diamond cubic Si (space group Fd-3m), S on Si's site next to interstitial C, charge +1, spin 1/2, about Cs symmetry, nucleus: Si with 1 C at 1.89 Å and 3 Si at 2.35 to 2.43 Å, 1.89 Å from the atom with the most spin by PBEsol on HSE06 geometries (remark: another electronic state than HSE06's; the isotropic part lacks core polarization) => ²⁹Si a_iso 4.30 MHz, ²⁹Si anisotropic hyperfine parameter b (with A∥ = a + 2b) 0.68 MHz